{"formula": "amorphous Si₃N₄ with 4.3 NH₂ and 4.3 NH per 100 Å² of surface", "case": "reaction [C2H2N3]* + HfCp(NMe2)3 → NMe2* + [C2H2N3]Hf(C5H5)(NMe2)2 (HfCp(NMe2)3 = (cyclopentadienyl)tris(dimethylamido)hafnium) at a full inhibitor layer of 1,2,4-triazole (bound by triazole + NH2* → C2H2N3* + NH3; 3.4 per nm²), less one molecule per cell,, lateral cell area: 1.16 nm²", "xc": "HSE06-D3(BJ)//r2SCAN+rVV10", "remark": "not checked against measurements; a lower path may exist; its edge-sharing tetrahedra may be unusually reactive; one patch of a glass that a learned potential made; the slab has a lower form", "saddle-point energy relative to the isolated reactants [eV]": 1.15, "transition-state energy relative to the adsorbed state [eV]": 2.39}
{"formula": "Ru₂Al₃", "sg": "I4/mmm", "case": "Cl diffusing interstitially", "xc": "r2SCAN+rVV10 on rescaled r2SCAN geometries", "remark": "not checked against measurements; reaching this path from the most stable site may cost more", "energy barrier to diffusion parallel to the (001) plane uncorrected for zero-point vibrations [eV]": 1.78, "migration energy Em within the (001) plane including r2SCAN ZPE [eV]": 1.76}
{"formula": "Al₂SiO₅-on-GaN heterostructure with (0001) substrate orientation", "case": "N atom (bonded to 1 Al at 1.86 Å and 3 Ga at 1.92 to 1.96 Å; 1.1 Å into the GaN from the interface at the N face (000-1) of GaN) in a stack", "xc": "HSE", "remark": "one small model of the interface", "ground-state intrinsic atomic orbital (IAO) charge on the nitrogen atom [e]": -0.94}
{"formula": "HfCl4 adsorbed on bare amorphous InGaZnO4", "case": "coverage 0.86 per nm², intact", "xc": "ωB97M-V//r2SCAN+rVV10", "remark": "not checked against measurements; one small patch, and a learned potential made the glass", "energy of adsorption, negative when adsorption is favorable [eV]": -3.97}
{"formula": "a-InGaZnO (In:Ga:Zn = 3:1:2)", "case": "O atom (bonded to 3 In and 1 Zn at 1.98 to 2.23 Å), quenched, defect-free, sample ID 3", "xc": "r²SCAN", "remark": "such values missed their lab check; a learned potential made the glass", "¹⁷O quadrupole coupling C_Q (eQV_zz/h) [MHz]": -1.92, "EFG asymmetry parameter η": 0.60}
{"formula": "single Sn-for-Ni substitution 0.3 Å under the mixed Ni–Si termination of NiSi(111)", "case": "Sn relaxes to an off-site position, axes chosen so that b < a < c", "xc": "r2SCAN+rVV10 on rescaled rev-vdW-DF2 geometries", "remark": "the same calculation in rev-vdW-DF2 missed its lab check on pure metals; metastable, as the impurity lies lower away from the site", "substitution energy (Sn taken from solid α-Sn, Ni returned to ferromagnetic solid Ni) [eV]": 0.84}
{"formula": "a shorted capacitor of polar (Pca21) Hf0.5Zr0.5O2 (001) between Si-ended WSi2(001) electrodes", "case": "8 cation planes thick, ordered alloy, tetragonal WSi2 strained to fit the film, abrupt single-domain model, polarization counted from cubic fluorite, polarized from bottom to top, with one O moved from the film's outermost layer into the electrode at the top interface, one per 53 Å², neutral cell", "xc": "r2SCAN+rVV10", "remark": "not checked against measurements; an unfinished lab check has two electrodes in the wrong order", "energy to transfer that O atom into the electrode [eV]": 4.44}
{"formula": "Si DB backed by three N atoms near the interface of Si₃N₄ with the polar faces of GaN", "case": "5.1 Å into the amorphous Si3N4 from interface 2, the N face, (000-1), of GaN against Si3N4, total charge 0, reaction: Si• + H2 → Si-H + H", "xc": "HSE06 + transition-state theory with a kT/h prefactor", "remark": "one path at one site in one model; not checked against measurements", "log10 of the zero-point-energy-corrected forward reaction frequency in Hz (s⁻¹) at 125 °C": 8.9, "log10 of the zero-point-energy-corrected forward reaction frequency in Hz (s⁻¹) at 400 °C": 10.8}
{"formula": "AlN(10-10), with one NH2 on each top Al and one H on each top N", "case": "band of the antisymmetric N-H stretch of weakly hydrogen-bonded NH2 bonded to Al (6 modes per cell) at the reacting site before the step N-H* + MoO2Cl2 → N-MoO2Cl* + HCl, 0.9 nm² cell", "xc": "rev-vdW-DF2", "intensity-weighted centroid of the harmonic frequencies [cm-1]": 3443}
{"formula": "a-InGaZnO (In:Ga:Zn = 10:1:1)", "case": "O atom (bonded to 4 In; to 3 In and 1 Zn without the defect; 2.72 Å from the defect) at interstitial H (charge -1; as a hydroxyl; nearest metals In at 2.6 Å, Ga at 2.6 Å, Ga at 2.8 Å, In at 2.8 Å and In at 3.1 Å)", "xc": "HSE06 on r2SCAN geometries", "remark": "such values missed their lab check; a learned potential made the glass; it may ionize in a larger cell; metals trap two of the electrons, and in HSE06 such forms are almost never as stable as charge +1; includes a lasting rearrangement of the glass", "¹⁷O quadrupole coupling C_Q (eQV_zz/h) [MHz]": 3.19}
{"formula": "reactant complex of the gas-phase reaction MoH2Cp2 + Si(OH)(OSiH3)3 → MoHCp2(OH) + SiH(OSiH3)3", "case": "singlet; second reactant: a molecular model of a lone silanol; surface modeled: silica", "xc": "ωB97M-V//ωB97X-D3(BJ)", "remark": "not checked against measurements", "enthalpy at 298 K with respect to the infinitely separated reactants [kJ/mol]": -49.8}
{"formula": "metallic rhodium", "sg": "Fm3̄m", "case": "uniaxial tension along [100] superimposed on a constant hydrostatic pressure of 4 GPa, other stress components relaxed, stress and strain relative to the hydrostatic state", "xc": "GGA-PBEsol", "remark": "not checked against measurements; in r2SCAN an instability sets in before the peak", "ideal tensile strength (first maximum of the true stress) [GPa]": 43.5, "engineering strain corresponding to the ideal tensile strength [%]": 32.5}